Formula & Symmetry & System & Method & Result \\
\hline
MoCo & R$\bar{3}$m & (10$\bar{1}$4) face & r2SCAN meta-GGA & specific surface energy 2.85 J/m^2 \\
Al$_{2}$IrO$_{6}$ & P321 & - & r2SCAN+rVV10 & E$_{f}$ -2.14 eV per atom \\